First-principles data

Q: What does r²SCAN give for an N vacancy in the near-interface region of Si3N4 on polar-face Al0.25Ga0.75N (1.4 Å into the amorphous Si3N4 from interface 2, the N face, (000-1), of Al0.25Ga0.75N against Si3N4, at a site bonded to 3 Si) (remark: one site in one model; a metastable level in HSE06; the same calculation in HSE06 missed its lab check)?
A: The +1/0 trap level above the Al0.25Ga0.75N valence band edge is 2.84 eV.

Task: estimate the HISS result for an N dangling bond (backed by three Al) near the interface of Al2O3 on Al0.25Ga0.75N(0001) (1.3 Å into the Al0.25Ga0.75N from interface 2, the N face, (000-1), of Al0.25Ga0.75N against Al2O3) (remark: one site in one model; the same calculation in HSE06 failed its lab check on Si and SiC).
Answer: +1/0 trap level above the Al0.25Ga0.75N valence band edge 1.19 eV and 0/-1 trap level above the Al0.25Ga0.75N valence band edge 1.97 eV

Task: estimate the HSE06 result for an Ga3≡N• dangling bond near the SiO2/polar Al0.25Ga0.75N interfaces (1.1 Å into the Al0.25Ga0.75N from interface 2, the N face, (000-1), of Al0.25Ga0.75N against SiO2) (remark: one site in one model; this method failed its lab check on Si and SiC).
Answer: 0/-1 trap level above the Al0.25Ga0.75N valence band edge 1.94 eV